Computed values

Crystal	Space group	System	Method	Remark	Result
PdCo2Nb2	P4/mbm	-	r2SCAN	-	absolute value of eQV_zz/h at the cobalt nucleus 69.7 MHz; highest NQR transition frequency for Co 14.9 MHz; principal component of the electric field gradient at the palladium site 4.40 ×10²¹ V/m²; (Vxx − Vyy)/Vzz at the Pd site 0.00; absolute value of eQV_zz/h at the palladium nucleus 70.3 MHz; highest NQR transition frequency for Pd 21.1 MHz
Pd5Sr2P2	P4/mmm	-	r2SCAN	metallic, and in good metals electrons carry most of the heat	Pugh's ductility index (B/G) 2.47; longitudinal acoustic velocity 4.44 km/s; transverse sound velocity 2.28 km/s; Debye velocity 2.55 km/s; θD 290 K; lower limit of lattice thermal conductivity 0.73 W m-1 K-1
SrAlSi	I41md	-	r2SCAN	-	C_abs/V of a small sphere in water (400–700 nm) 13 μm²/μm³; C_abs/V of a small sphere in water (700–1350 nm) 8.6 μm²/μm³
Fe3Al5O12	C2/m	-	r2SCAN+U	-	me* 27.00 m0
Y3C2	P-3m1	-	r2SCAN+rVV10	-	average Bader volume per Y atom 20.7 Å3; average Bader volume per C atom 21.5 Å3
elpasolite FeNaK2F6	-	-	r2SCAN+U shifted to the HSE06 gap	-	long-wavelength refractive index 1.45; high-frequency dielectric constant 2.10; optical constant n at 589 nm 1.46; V-number 62; absorption threshold for vertical transitions at α = 1 μm⁻¹ 6.37 eV; calculated absorption edge offset above Eg 1.07 eV
GaMn2Se4	Fd-3m	-	r2SCAN	-	C_abs/V of a small sphere in water (400–700 nm) 9.2 μm²/μm³; C_abs/V of a small sphere in water (700–1350 nm) 12 μm²/μm³
C11H9F2NO2	P-1	-	r2SCAN+rVV10 shifted to the HSE06 gap	-	index of refraction at 34° to the b-axis for a wavelength of 589 nm 1.50; refractive index at 49° from [001] at a wavelength of 589 nm 1.88; refractive index at 42° from [001] at a wavelength of 589 nm 2.19
HfPS	Immm	-	HSE06	-	calculated Eg (with SOC) 0.00 eV
CaFr2I2Cl2	I4/mmm	-	r2SCAN+rVV10	-	principal component of the electric field gradient at the iodine site 8.16 ×10²¹ V/m²; (Vxx − Vyy)/Vzz at the I site 0.00; absolute value of eQV_zz/h at the iodine nucleus 136 MHz; highest NQR transition frequency for I 40.7 MHz; principal component of the electric field gradient at the chlorine site 4.30 ×10²¹ V/m²; (Vxx − Vyy)/Vzz at the Cl site 0.19
Ru3V2Sc	P4/mmm	-	r2SCAN	-	Weiss constant θ 83 K
CuCrSrAs2	I-4m2	-	r2SCAN	-	Drude plasma energy ħΩ_p 2.99 eV; rms band velocity at the Fermi level 4.35 ×10⁵ m/s; ρ0λ product 25.3 ×10⁻¹⁶ Ω m²; lowest free-carrier plasma energy 2.51 eV; maximum plasma frequency 3.20 eV; product of resistivity and electron mean free path along the most favourable axis 21.2 ×10⁻¹⁶ Ω m²
ZnBiAgF6	P-31c	-	r2SCAN	-	shear modulus of elasticity 11.2 GPa; Young's modulus E 31.0 GPa; Poisson coefficient 0.39; density 5.99 g/cc; bulk modulus −V(∂P/∂V) 34.0 GPa; universal anisotropy index A^U 1.7
U2Na2SiO8F2	I4_1/amd	-	r2SCAN	-	E_f -3.16 eV per atom
LaScW2C3	Cm	-	r2SCAN	-	C_abs/V of a small sphere in water (400–700 nm) 16 μm²/μm³; C_abs/V of a small sphere in water (700–1350 nm) 5.8 μm²/μm³
Ba4Sn3MoO12	I4/mmm	119Sn Mössbauer spectrum	r2SCAN	-	average Mössbauer isomer shift (IS) referenced to CaSnO3 or SnO2 0.04 mm/s
Ag3MgSc2	P4/mmm	-	r2SCAN	-	ρλ product along the least favorable axis 11.4 ×10⁻¹⁶ Ω m²
Al3Li4Ge3O12Br	P-43n	-	r2SCAN+SOC	-	magnitude of the valence-band spin splitting 0.00 meV; conduction-electron spin splitting 0.00 meV
Ba4Pt2Bi5	P2/m	-	r2SCAN+rVV10	-	interband part of Im ε(ω) at a photon energy of 0.5 eV 38; interband part of Im ε(ω) at a photon energy of 0.75 eV 34; interband part of Im ε(ω) at a photon energy of 1 eV 22; interband part of Im ε(ω) at a photon energy of 1.25 eV 18; interband part of Im ε(ω) at a photon energy of 1.5 eV 18; interband part of Im ε(ω) at a photon energy of 2 eV 11
CrMoZr	Imma	-	r2SCAN+SOC	-	Cr orbital moment for magnetization along the b axis -0.033 Bohr magnetons; μ_orb of Cr (spins ∥ c) -0.030 Bohr magnetons
CaAu2Sb2	P21/m	-	r2SCAN+rVV10	-	average interband dielectric loss factor ε″ over the 800–2500 nm band 25
BeAg2GeS4	I-4	-	r2SCAN	-	me* 0.26 m0
IrV12Ge3	Pmmm	-	r2SCAN	-	ε′(633 nm) -4.4; imaginary part of the dielectric function at 633 nm 32
Al12GaZn6	R-3	-	r2SCAN	-	energy width ΔE of the hyperbolic window 0.00 eV; average interband dielectric loss factor ε″ over the 800–2500 nm band 41
Y2MoMnSi2C	Cm	-	r2SCAN	-	average QTAIM charge of Y 1.71 e; average QTAIM charge of Mo 0.26 e; average QTAIM charge of Mn 0.31 e; average QTAIM charge of Si -1.14 e; average QTAIM charge of C -1.72 e
RhCo2FeN	P4/mmm	-	r2SCAN	-	interband part of Im ε(ω) at a photon energy of 3 eV 14; interband part of Im ε(ω) at a photon energy of 5 eV 8.2
PtRhV	Cmcm	-	r2SCAN	-	V-3d N(EF) per eV per V atom 1.07; Rh-4d N(EF) per eV per Rh atom 0.71; Pt-5d N(EF) per eV per Pt atom 0.29
Pt4Pd3Mo	I4/mmm	-	r2SCAN	-	absolute local spin moment on Mo including SOC 0.20 Bohr magnetons; total spin moment M_spin with spin–orbit coupling (SOC) 0.26 μB per formula unit
K8AuI3Br4	R-3m	-	r2SCAN+rVV10	-	number of 3p electrons per potassium atom in filled states 6.0; occupied K 3p band center relative to the valence band maximum -12.53 eV; number of 5d electrons per gold atom in filled states 10; occupied Au 5d band center relative to the valence band maximum -0.87 eV; number of 5p electrons per iodine atom in filled states 5.7; occupied I 5p band center relative to the valence band maximum -0.94 eV
Sc3O	P6_322	-	r2SCAN	-	volume scaling exponent of the magnetic moment -0.38; bulk modulus −V(∂P/∂V) 91.1 GPa
AuPd9Cr2	P4/mmm	-	r2SCAN	-	absolute local spin moment on Cr including SOC 3.33 Bohr magnetons
Na4P4O8N4H4·2H2O	C2/c	-	HSE06	-	calculated bandgap 6.43 eV